rev-vdW-DF2 run on Co(EtCp)2 adsorbed on Co(0001) finished: d(C_ads–Co_surf), shortest = 2.17 Å, d(H_ads–Co_surf), shortest = 1.84 Å, longest C-C bond length in the adsorbate = 1.53 Å, longest intra-adsorbate Co-C bond length = 2.23 Å